DFT results

Ge dangling-bond defect of the Ge_2O≡Ge type near the interface of HfO2 on Ge(001), 0.4 Å into the Ge from interface 2, the lower (001) face of Ge against HfO2, total charge +1, reaction: Ge-H + H in a bond of the channel → bare Ge + H2 | HSE06 hybrid DFT (remark: one path at one site in one model; an end point may not be fully relaxed; may include a change elsewhere in the stack; the path dips below its start; not checked against measurements) | IS energy vs. isolated DB⁰ + H2(g) + h⁺ at the Ge VBM: 0.16 eV